Computed values

Compound; Space group; Case; Theory; Result
Al₂NbZr₃C₂; P3m1; neutral Nb-on-Zr antisite (site 1 of 3), 32-site supercell, all Δμ = 0 relative to the elemental phases; r2SCAN; ΔE_f 0.38 eV
Zn₃SSe₂ (100); I4̄m2; d_slab = 3.9 Å; PBEsol; surface energy σ 0.36 J/m^2